Compound & Case & Method & Remark & TS energy relative to separated reactants [eV] & Activation energy from the adsorbed state [eV] & Inhibitor-induced shift in transition-state energy (inhibited minus uninhibited surface, each at its best site) [eV] & ΔE, separated reactants → adsorbed products [eV] & Overall reaction energy, separated reactants to separated products [eV] \\
\hline
amorphous HfO₂ surface bearing 6.7 OH groups per nm² & reaction O-H* + Hf(NMe2)4 → O-Hf(NMe2)3* + HNMe2 (Hf(NMe2)4 = tetrakis(dimethylamido)hafnium) at a full inhibitor layer of phenylphosphonic acid (bound by PhPO3H2 + OH* → PC6H5O3* + H* + H2O; 3.3 per nm²), less one molecule per cell,, cell footprint 1.19 nm² & r²SCAN+rVV10 & not checked against measurements; one patch of a glass that a learned potential made & -0.53 & 0.51 & 1.53 & -1.51 & -2.50 \\